Formula, Symmetry, System, Theory, Remark, Electron affinity χ [eV]
SrRhO6I(11-20) surface, P312, 5.2 Å film, r2SCAN+rVV10, -, 4.7
InSbSe3(100) surface, Pnma, 10.1 Å film, GGA-PBEsol, -, 4.9
SrCaMgAsSb, Cmc21, "(110) surface, 8.7 Å film", PBEsol+D3, -, 2.4
In2Ga2S3Se, Cm, "2D sheet, 1 layer", HSE06+D3, doubtful, 3.9
SrPbSe2(110) surface, P4/mmm, 18.4 Å film, vdW-DF3-opt2, -, 3.3
In4Se3S, -, 2D sheet, HSE, doubtful, 4.1
CaSn2S5, Pmmn, "2D sheet, 1 layer", r2SCAN+D3(BJ), -, 4.8
Pd2Se3, -, "Se_{Pd}⁰ in a sheet, 20-atom cell", DFT-LDA, -, 4.8
BSe, R3m, "2D sheet, 4 layers", TASK, -, 2.4
Ca2PN3(001) surface, Cmce, 5.6 Å film, HISS, -, 1.4
MgCd2HgTe4(11-20) surface, P3m1, 9.2 Å film, r²SCAN, -, 3.8
Ga3PAs2, C2, "(100) surface, 5.9 Å film", GGA-PBEsol, -, 4.9
Ba3SiO(001) surface, Pnma, 11.1 Å film, GGA-PBEsol, -, 1.6
CsKPdH2(110) surface, I4mm, 6.0 Å film, HLE17, -, 1.4
Si2CSn, Fmm2, "(100) surface, 9.2 Å film", HSE, -, 4.0
ZrS2I2, -, "Te_{S} (site 2 of 2) in a sheet, 1 in 12", HSE, -, 4.3
Ca2Au2AsSb(11-20) surface, P3m1, 6.8 Å film, GGA-PBEsol, -, 3.5
Mg2SeTe(11-20) surface, P3m1, 13.2 Å film, GGA-PBEsol, -, 3.6
InAl4P4As, R3m, "(11-20) surface, 5.9 Å film", PBEsol+D3(BJ), -, 4.9
AgBS2, -, "(100) film, about 13 Å thick (on the ordered crystal's own axes), with Te for the outermost S", GGA-PBEsol, -, 4.1
MgCu4P2(001) surface, P42/mnm, 3.7 Å film, HSE, doubtful, 4.1
HfSiC2(010) surface, Pmc21, 6.2 Å film, HSE, -, 3.1
Cd2ZnSe3(010) surface, Imm2, 6.3 Å film, GGA-PBEsol, -, 4.0
CuPbF6(11-20) surface, R-3, 10.8 Å film, MS-PBEl, -, 7.4